r2SCAN+rVV10 predicts that CsDy(C2O4)(SO4)·H2O [P2_1/c, #14] has a field gradient Vzz (Cs) of -6.53 ×10²¹ V/m², a field gradient's asymmetry (Cs) of 0.55, a quadrupole coupling size (Cs) of 0.542 MHz, a highest NQR line (Cs) of 0.112 MHz, a field gradient Vzz (S) of -2.27 ×10²¹ V/m² and a field gradient's asymmetry (S) of 0.34.

DFT (r2SCAN) predicts that ScTiIr [Pnma, #62] has a states at the Fermi level of 0.92 per eV per atom.

r2SCAN+rVV10 predicts that Ca6Bi2NS [Fm-3m, #225] has a states at Fermi level with spin-orbit coupling of 0.35 per eV per atom.

r2SCAN+rVV10 gives Tl2AsCl5 [I4mm, #107] a mean Bader basin volume (Tl) of 30.4 Å³, a mean Bader basin volume (As) of 17.2 Å³ and a mean Bader basin volume (Cl) of 28.5 Å³.

DFT (r2SCAN) predicts that Hf2Cr3Fe [C2/m, #12] has a resistivity times mean free path along worst axis of 18.7 ×10⁻¹⁶ Ω m² and a spin polarisation of current of 32 %.

DFT (r2SCAN) gives Cu3Pd3S8 [R-3m, #166] a mean Bader charge (Cu) of 0.67 e, a mean Bader charge (Pd) of 0.60 e and a mean Bader charge (S) of -0.48 e.

r2SCAN+U gives Sr2LuCrO6 [C2/m, #12] an effective density of valence states at 300 K of 2.5e+20 per cm³, a distance to the next valence band of its spin of 0.47 eV and a distance to the valence top of the other spin of 0.35 eV.

DFT (r2SCAN) gives MgZr2Ti [P4/mmm, #123] an absorption of a small sphere in water (400 to 700 nm) of 13 μm²/μm³ and an absorption of a small sphere in water (700 to 1350 nm) of 3.4 μm²/μm³.